fluorinated wurtzite ZnO(0001), with 5.6 bridging F per nm², etch step *ZnF + HCl(g) → *ZnF-Cl + H (on 1 F) (HCl splitting its H-Cl bond), before the step, one O at the site has bonded Zn neighbors at 1.94, 2.01, 2.04 and 2.05 Å, simulation cell area 1.08 nm²
functional: r2SCAN+rVV10
remark: not checked against measurements; other bonds change too; the polar slab has an unscreened field
energy of the same dissociation (from the separated reactants to its lowest product found, which may be bonded otherwise than in the equation): -1.53 eV

GaAs(110), with one OH on each top Ga and one H on each top As, etch step *AsH + HF(g) → F (on 1 Ga) + *AsH-H (HF splitting its H-F bond), 1.35 nm² cell
functional: r2SCAN+rVV10
remark: not checked against measurements; an adsorbed atom ends beneath the surface; other bonds change too; the surface is metastable, as it has a lower form
reaction energy of the same dissociation from separated reactants to the lowest-energy product found (bonding may differ from the equation): -0.24 eV

amorphous InGaZnO4 with 6.9 OH per nm², etch step HF(g) → F (on 1 In) + H (on 1 O) (HF splitting its H-F bond, starting over Zn and O), 1.16 nm² cell
functional: HSE06-D3(BJ)//r2SCAN+rVV10
remark: not checked against measurements; one patch of a glass that a learned potential made; other bonds change too; the surface is metastable, as it has a lower form
reaction energy of the same dissociation from separated reactants to the lowest-energy product found (bonding may differ from the equation): -0.97 eV

chlorinated monoclinic HfO₂ (1̄11) slab, with terminal Cl at 2.3 per nm² and bridging Cl at 6.9 per nm², etch step *HfCl2 + HCl(g) → *HfCl2-Cl + H (on 1 O) (HCl splitting its H-Cl bond), at a site where one Hf atom starts bonded to O at 1.98, O at 2.03, O at 2.06, O at 2.17, O at 2.31, Cl at 2.42, Cl at 2.73 Å, 1.31 nm² cell
functional: ωB97M-V//r2SCAN+rVV10
remark: not checked against measurements; an adsorbed atom ends beneath the surface; includes the strain of a crowded layer; other bonds change too
reaction energy of the same dissociation from separated reactants to the lowest-energy product found (bonding may differ from the equation): 0.71 eV